With DFT-r2SCAN, we obtain for H trapped at a vacancy of C in tantalum hemicarbide (Ta<sub>2</sub>C) (P-3m1) (H next to 6 Ta) (remark: rough, from a coarse k-mesh) a relaxation volume of -1.9 Å^3.
With DD-r²SCAN, we obtain for substitutional Ta in diamond cubic silicon (Fd-3m) (in its lowest form at each charge) an Ω<sub>rel</sub> at q = 0 of 10.2 Å^3, a (dE_f/dε_∥)_min over orientations, (001) biaxial strain, tension positive, q = 0 of -99 meV/%, a max. slope of formation energy vs. (001) biaxial tensile strain across orientational variants of the defect, charge 0 of -41 meV/%, a strain sensitivity of the defect formation energy under [110] uniaxial tensile stress, signed minimum over orientations (q = 0) of -46 meV/% and a dE_f/dε for uniaxial stress ∥ [110] (ε > 0 in tension, q = 0, max. over orientations) of -19 meV/%.
With DFT-r2SCAN, we obtain for Sb replacing Al in nickel monoaluminide (NiAl) (Pm-3m) an Ω<sub>rel</sub> (supercell size: 216 sites) of 8.0 Å^3, a distance from the point-defect atom to the closest nickel atom of 2.54 Å and a Bader net charge of the antimony atom forming the defect of -0.20 e.
Calculations on B on C's site next to interstitial O in 4H-SiC (P63mc) (in its lowest form at each charge) with DFT-HSE06 (remark: not checked against measurements) yield a relaxation volume in charge state +1 with the Fermi level at the valence band maximum of 12.2 Å^3, a trace of the relaxation volume tensor for q = +1, E<sub>F</sub> at the CBM of 12.5 Å^3, a biaxial strain coefficient of the formation energy ((001) plane, tensile strain positive) in charge state +1, Fermi energy at the valence-band maximum of -414 meV/%, a lowest slope of formation energy vs. tensile strain among defect orientations, uniaxial stress along [100], charge +1, Fermi level at the valence band maximum of -184 meV/% and a maximum strain derivative of the defect formation energy over orientations, uniaxial tension along [100], charge state +1, Fermi level at the VBM of -122 meV/%.
Calculations on a vanadium interstitial defect in w-aluminum nitride (in the lowest form on its migration path) with DFT-HSE06 (remark: depends on the cell's size; a rival form or path lies close; not checked against measurements) yield a relaxation volume in charge state +2 with the Fermi level at the valence band maximum of 10.3 Å^3 and a trace of the relaxation volume tensor for q = +2, E<sub>F</sub> at the CBM of 24.3 Å^3.
With DFT-HSE06, we obtain for Ge replacing Ga complexed with a vacant N site in α-gallium nitride (in its lowest form at each charge) (remark: the pair may not be bound; not checked against measurements) a relaxation volume in charge state +2 with the Fermi level at the valence band maximum of 1.5 Å^3, a trace of the relaxation volume tensor for q = +2, E<sub>F</sub> at the CBM of 13.7 Å^3, a biaxial strain coefficient of the formation energy ((001) plane, tensile strain positive) in charge state +2, Fermi energy at the valence-band maximum of -65 meV/%, a lowest slope of formation energy vs. tensile strain among defect orientations, uniaxial stress along [100], charge +2, Fermi level at the valence band maximum of -30 meV/% and a maximum strain derivative of the defect formation energy over orientations, uniaxial tension along [100], charge state +2, Fermi level at the VBM of -18 meV/%.
Calculations on Re replacing Cu in θ-copper dialuminide with DFT-PBEsol (remark: not checked against measurements) yield a relaxation volume of 6.5 Å^3, a formation energy sensitivity to equibiaxial tensile strain in the (001) plane, ∂E<sub>form</sub>/∂ε of -75 meV/% and a slope of defect formation energy vs. axial tensile strain, uniaxial stress in the [100] direction of -25 meV/%.
Calculations on interstitial Co in cobalt disilicide (CoSi<sub>2</sub>) (Fm-3m) (in an open site, not as a dumbbell, lowest such form found) with DFT-r2SCAN yield an Ω<sub>rel</sub> (supercell size: 96 sites) of 2.8 Å^3 and a Q<sub>Bader</sub>(Co_i) of -0.16 e.